Calculated properties

| formula | symmetry | functional | result | observed |
|---|---|---|---|---|
| Be2LiRbF6 | P1, no. 1 | r2SCAN, of the electrons alone, at long wavelengths | birefringence 0.010; refractive index 1.377 | - |
| Na2Si2O5 | Ccc2 | r2SCAN, of the electrons alone, at long wavelengths | birefringence 0.006; refractive index 1.498 | Na2Si2O5 (amorphous): refractive index = 1.507 (at 589 nm) |
| HgBa2O3 | Immm, no. 71 | r2SCAN, of the electrons alone | birefringence 0.550; refractive index 2.320 | - |
| molybdenum(VI) oxide | Ima2, no. 46 | r2SCAN, of the electrons alone, at long wavelengths | birefringence 0.561; refractive index 2.340 | MoO3 (Pnma): refractive index = 2.3 |
| AsTe2O6F | Pmn21, no. 31 | r2SCAN, of the electrons alone, at long wavelengths | birefringence 0.135; refractive index 1.962 | - |
| ZnYCsSe3 | Cmcm, no. 63 | r2SCAN, of the electrons alone, at long wavelengths | birefringence 0.305; refractive index 2.243 | - |
| ZrO(OH)2·6H2O | P2/m, no. 10 | r2SCAN, of the electrons alone, at long wavelengths | birefringence 0.177; refractive index 1.577 | - |
| BiAgK2Cl6 | R3, no. 146 | r2SCAN, of the electrons alone, at long wavelengths | birefringence 0.012; refractive index 1.892 | - |
| MoSb2O6 | Pc, no. 7 | r2SCAN, of the electrons alone, at long wavelengths | birefringence 0.247; refractive index 2.410 | - |
| DyNa3Cl6 | P21/c, no. 14 | r2SCAN, of the electrons alone, at long wavelengths | birefringence 0.010; refractive index 1.643 | - |
| K2I3Br | C2/m, no. 12 | r2SCAN, of the electrons alone, at long wavelengths | birefringence 0.523; refractive index 1.810 | - |
| Bi2Mg2Ca | P63/mmc, no. 194 | r2SCAN, of the electrons alone | birefringence 0.470; refractive index 3.337 | - |
| SnGeSe2 | Pmc21, no. 26 | r2SCAN, of the electrons alone | birefringence 0.208; refractive index 3.774 | - |
| ZnLiNaS2 | P3m1, no. 156 | r2SCAN, of the electrons alone, at long wavelengths | birefringence 0.093 | - |
| bismuth uranate | P-3m1, no. 164 | r2SCAN, of the electrons alone, at long wavelengths | birefringence 0.028; refractive index 2.653 | - |
| ScS2CN | P21/m, no. 11 | r2SCAN, of the electrons alone, at long wavelengths | birefringence 0.487; refractive index 2.175 | - |
| Li2BeC2N4 | I-42d, no. 122 | HSE06, of the electrons alone, at long wavelengths | birefringence 0.445; refractive index 1.628 | - |
| α-Bi2O3 | P21/c | r2SCAN, of the electrons alone, at long wavelengths | birefringence 0.163; refractive index 2.470 | refractive index = 2.45 (at 589 nm) |
| TlBiTi2O6 | R3m | HSE06, of the electrons alone, at long wavelengths | birefringence 0.276; refractive index 2.406 | - |
| Pb2Li2Te3 | R-3m, no. 166 | r2SCAN, of the electrons alone, at long wavelengths | birefringence 0.414; refractive index 3.421 | - |
| Hf2ClF7 | Pm, no. 6 | r2SCAN, of the electrons alone, at long wavelengths | birefringence 0.105; refractive index 1.571 | - |
| MgTaC2O5 | C2/m | r2SCAN, of the electrons alone, at long wavelengths | birefringence 0.195; refractive index 1.870 | - |
| AgSb2Se3Cl | C2/m | r2SCAN, of the electrons alone, at long wavelengths | birefringence 1.056; refractive index 3.610 | - |
| Pb5Bi2O4F8 | Imm2 | r2SCAN, of the electrons alone, at long wavelengths | birefringence 0.103; refractive index 2.097 | - |
| alpha-quartz BeF2 | P3121 | r2SCAN, of the electrons alone, at long wavelengths | birefringence 0.003; refractive index 1.352 | BeF2 (amorphous, glass): refractive index = 1.27 (at 589 nm) |
| tungsten ditelluride | P63/mmc, no. 194 | HSE06+D3, of the electrons alone, at long wavelengths | birefringence 0.828; refractive index 3.920 | - |
| BiSbSe2S | R3m, no. 160 | r2SCAN, of the electrons alone, at long wavelengths | birefringence 0.980; refractive index 4.092 | - |
| SnCsS3 | P-1, no. 2 | r2SCAN, of the electrons alone | birefringence 0.414; refractive index 2.164 | - |
| K2TeSe3 | Pnma, no. 62 | r2SCAN, of the electrons alone, at long wavelengths | birefringence 0.755; refractive index 2.239 | - |
| ScTlTe2 | I4/mcm, no. 140 | r2SCAN, of the electrons alone, at long wavelengths | birefringence 0.059; refractive index 3.120 | - |
| potassium pentafluoroantimonate(III) | Cmcm, no. 63 | r2SCAN, of the electrons alone, at long wavelengths | birefringence 0.065; refractive index 1.530 | - |
| MgBe2Cl6 | P21/c | r2SCAN, of the electrons alone, at long wavelengths | birefringence 0.082; refractive index 1.672 | - |